Q: What does r²SCAN give for RhGaGe₂ (Cmcm)?
A: The electric field gradient (EFG) V_zz at germanium nuclei is 4.30 ×10²¹ V/m², the asymmetry parameter η of the Ge EFG tensor is 0.35, the Ge quadrupolar coupling magnitude is 20.4 MHz and the highest Ge NQR frequency is 3.36 MHz.

Q: What does r²SCAN give for Zr2RuAl3 (R-3m)?
A: The electric field gradient (EFG) V_zz at zirconium nuclei is 0.96 ×10²¹ V/m², the asymmetry parameter η of the Zr EFG tensor is 0.00, the Zr quadrupolar coupling magnitude is 4.11 MHz, the highest Zr NQR frequency is 1.23 MHz, the electric field gradient (EFG) V_zz at ruthenium nuclei is 4.42 ×10²¹ V/m² and the asymmetry parameter η of the Ru EFG tensor is 0.00.

Q: What does r2SCAN+rVV10 give for C14H12CoN4 (C2/c)?
A: The electric field gradient (EFG) V_zz at cobalt nuclei is 4.69 ×10²¹ V/m², the asymmetry parameter η of the Co EFG tensor is 0.23, the Co quadrupolar coupling magnitude is 47.7 MHz and the highest Co NQR frequency is 10.2 MHz.

Task: estimate the r2SCAN+rVV10 result for Ag2ReCl6 (R-3).
Answer: electric field gradient (EFG) V_zz at silver nuclei 9.32 ×10²¹ V/m², asymmetry parameter η of the Ag EFG tensor 0.05, electric field gradient (EFG) V_zz at rhenium nuclei 0.29 ×10²¹ V/m², asymmetry parameter η of the Re EFG tensor 0.86, Re quadrupolar coupling magnitude 13.8 MHz and highest Re NQR frequency 3.73 MHz

Task: estimate the r²SCAN result for Mg₂Pd₄Ga₃ (C2/m).
Answer: electric field gradient (EFG) V_zz at magnesium nuclei 1.16 ×10²¹ V/m², asymmetry parameter η of the Mg EFG tensor 0.25, Mg quadrupolar coupling magnitude 5.56 MHz and highest Mg NQR frequency 1.65 MHz

Q: What does r2SCAN+rVV10 give for NiPS3 (R-3)?
A: The electric field gradient (EFG) V_zz at sulfur nuclei is 17.5 ×10²¹ V/m², the asymmetry parameter η of the S EFG tensor is 0.06, the S quadrupolar coupling magnitude is 29.3 MHz and the highest S NQR frequency is 14.7 MHz.

Q: What does r²SCAN give for V₆CrSn (Pm-3)?
A: The electric field gradient (EFG) V_zz at vanadium nuclei is -3.79 ×10²¹ V/m², the asymmetry parameter η of the V EFG tensor is 0.32, the V quadrupolar coupling magnitude is 4.77 MHz, the highest V NQR frequency is 1.01 MHz, the electric field gradient (EFG) V_zz at chromium nuclei is 0.00 ×10²¹ V/m² and the electric field gradient (EFG) V_zz at tin nuclei is 0.00 ×10²¹ V/m².

Q: What does r2SCAN+rVV10 give for BaSrPb₂I₈ (P2/m)?
A: The electric field gradient (EFG) V_zz at barium nuclei is -1.62 ×10²¹ V/m², the asymmetry parameter η of the Ba EFG tensor is 1, the Ba quadrupolar coupling magnitude is 9.27 MHz, the highest Ba NQR frequency is 5.35 MHz, the electric field gradient (EFG) V_zz at strontium nuclei is 1.55 ×10²¹ V/m² and the asymmetry parameter η of the Sr EFG tensor is 0.49.

Task: estimate the r²SCAN result for SmCu₄Ag (F-43m).
Answer: electric field gradient (EFG) V_zz at samarium nuclei 0.00 ×10²¹ V/m², electric field gradient (EFG) V_zz at copper nuclei -3.81 ×10²¹ V/m², asymmetry parameter η of the Cu EFG tensor 0.00, Cu quadrupolar coupling magnitude 20.3 MHz, highest Cu NQR frequency 10.1 MHz and electric field gradient (EFG) V_zz at silver nuclei 0.00 ×10²¹ V/m²

Task: estimate the r2SCAN+U result for K2CaNpF8 (I-4m2).
Answer: electric field gradient (EFG) V_zz at calcium nuclei -0.178 ×10²¹ V/m², asymmetry parameter η of the Ca EFG tensor 0.00, Ca quadrupolar coupling magnitude 0.176 MHz, highest Ca NQR frequency 0.038 MHz, electric field gradient (EFG) V_zz at fluorine nuclei 4.59 ×10²¹ V/m² and asymmetry parameter η of the F EFG tensor 0.13

Task: estimate the r2SCAN+U result for PbCo(SeO₄)₂ (C2/m).
Answer: electric field gradient (EFG) V_zz at lead nuclei -18.3 ×10²¹ V/m², asymmetry parameter η of the Pb EFG tensor 0.04, electric field gradient (EFG) V_zz at cobalt nuclei -8.43 ×10²¹ V/m², asymmetry parameter η of the Co EFG tensor 0.76, Co quadrupolar coupling magnitude 85.6 MHz and highest Co NQR frequency 17.2 MHz

Q: What does r²SCAN give for Y2Ni2Ir (C2/c)?
A: The electric field gradient (EFG) V_zz at yttrium nuclei is -3.14 ×10²¹ V/m², the asymmetry parameter η of the Y EFG tensor is 0.72, the electric field gradient (EFG) V_zz at nickel nuclei is 3.46 ×10²¹ V/m², the asymmetry parameter η of the Ni EFG tensor is 0.24, the Ni quadrupolar coupling magnitude is 13.6 MHz and the highest Ni NQR frequency is 6.85 MHz.

Task: estimate the r2SCAN+rVV10 result for Cs₃TlCe₂Te₆ (C2/m).
Answer: electric field gradient (EFG) V_zz at thallium nuclei -2.96 ×10²¹ V/m² and asymmetry parameter η of the Tl EFG tensor 0.81

Task: estimate the r2SCAN+U+rVV10 result for TlCuSbBr₆ (C2).
Answer: electric field gradient (EFG) V_zz at thallium nuclei -2.04 ×10²¹ V/m², asymmetry parameter η of the Tl EFG tensor 0.79, electric field gradient (EFG) V_zz at copper nuclei -11.0 ×10²¹ V/m², asymmetry parameter η of the Cu EFG tensor 0.02, Cu quadrupolar coupling magnitude 58.3 MHz and highest Cu NQR frequency 29.1 MHz

Q: What does r²SCAN give for RbK3(TeO3)2 (P321)?
A: The electric field gradient (EFG) V_zz at oxygen nuclei is 10.5 ×10²¹ V/m², the asymmetry parameter η of the O EFG tensor is 0.10, the O quadrupolar coupling magnitude is 6.53 MHz and the highest O NQR frequency is 1.95 MHz.

Q: What does r2SCAN+rVV10 give for Y₅AuTe₄ (I4/m)?
A: The electric field gradient (EFG) V_zz at tellurium nuclei is 5.08 ×10²¹ V/m² and the asymmetry parameter η of the Te EFG tensor is 0.72.

Task: estimate the r²SCAN result for Li₂PbSiSe₃S (Cm).
Answer: electric field gradient (EFG) V_zz at silicon nuclei -0.35 ×10²¹ V/m², asymmetry parameter η of the Si EFG tensor 0.08, electric field gradient (EFG) V_zz at sulfur nuclei 10.3 ×10²¹ V/m², asymmetry parameter η of the S EFG tensor 0.57, S quadrupolar coupling magnitude 17.2 MHz and highest S NQR frequency 9.06 MHz

Q: What does r2SCAN+rVV10 give for Sn₅GeTe₇ (C2/m)?
A: The electric field gradient (EFG) V_zz at germanium nuclei is 2.98 ×10²¹ V/m², the asymmetry parameter η of the Ge EFG tensor is 0.56, the Ge quadrupolar coupling magnitude is 14.1 MHz and the highest Ge NQR frequency is 2.29 MHz.

Q: What does r²SCAN give for Ca₃YSn₁₂ (P4/mmm)?
A: The electric field gradient (EFG) V_zz at yttrium nuclei is -1.03 ×10²¹ V/m² and the asymmetry parameter η of the Y EFG tensor is 0.00.

Q: What does r2SCAN+rVV10 give for SrAl₂Cl₈ (strontium tetrachloroaluminate) (I4₁/acd)?
A: The electric field gradient (EFG) V_zz at strontium nuclei is -1.17 ×10²¹ V/m², the asymmetry parameter η of the Sr EFG tensor is 0.07, the Sr quadrupolar coupling magnitude is 8.60 MHz, the highest Sr NQR frequency is 1.43 MHz, the electric field gradient (EFG) V_zz at aluminum nuclei is -0.82 ×10²¹ V/m² and the asymmetry parameter η of the Al EFG tensor is 0.08.

Q: What does r²SCAN give for ScTi5In6 (Immm)?
A: The electric field gradient (EFG) V_zz at scandium nuclei is 1.41 ×10²¹ V/m², the asymmetry parameter η of the Sc EFG tensor is 0.33, the Sc quadrupolar coupling magnitude is 7.50 MHz and the highest Sc NQR frequency is 1.59 MHz.

Q: What does r²SCAN give for BaPt2Cu3 (P6/mmm)?
A: The electric field gradient (EFG) V_zz at barium nuclei is 19.1 ×10²¹ V/m², the asymmetry parameter η of the Ba EFG tensor is 0.00, the Ba quadrupolar coupling magnitude is 109 MHz, the highest Ba NQR frequency is 54.5 MHz, the electric field gradient (EFG) V_zz at copper nuclei is 6.55 ×10²¹ V/m² and the asymmetry parameter η of the Cu EFG tensor is 0.15.

Q: What does r²SCAN give for Ba4PtRe2O12 (C2/m)?
A: The electric field gradient (EFG) V_zz at rhenium nuclei is -24.1 ×10²¹ V/m², the asymmetry parameter η of the Re EFG tensor is 0.00, the Re quadrupolar coupling magnitude is 1130 MHz and the highest Re NQR frequency is 339 MHz.

Q: What does r²SCAN give for Sr₂SnMoO₆ (P2₁/c)?
A: The electric field gradient (EFG) V_zz at molybdenum nuclei is -9.74 ×10²¹ V/m², the asymmetry parameter η of the Mo EFG tensor is 0.12, the Mo quadrupolar coupling magnitude is 5.18 MHz and the highest Mo NQR frequency is 1.55 MHz.